Calculations on an O atom (neighbours Ga at 1.86 Å (which has 4 O), Zn at 1.91 Å (3 O), Ga at 2.05 Å (5 O); 2.7 Å from the defect) at interstitial H (charge 0; as H on metal; nearest metals Zn at 1.6 Å, Ga at 3.5 Å, Ga at 4.1 Å, Ga at 4.2 Å and In at 4.4 Å) in amorphous InGaZnO4 of low density (4.75 g/cm³) with LAK on r2SCAN geometries (remark: a learned potential made the glass; this form is never the stable one in HSE06) yield a s-channel spin population in the atom's projector augmented-wave sphere of 0.006 electrons and a p-orbital spin population in the atom's PAW sphere of 0.142 electrons. With a collision-limit estimate on ωB97M(2)//PBE0-D3(BJ), we obtain for the gas-phase reaction HfCl(OMe)3 → Hf(OMe)3 + Cl (remark: not checked against measurements) an upper-bound log10 k(p→∞) at 200 °C, with k in s⁻¹ of -38.2, an upper-bound log10 k(p→∞) at 300 °C, with k in s⁻¹ of -28.2 and an upper-bound log10 k(p→∞) at 400 °C, with k in s⁻¹ of -21.2.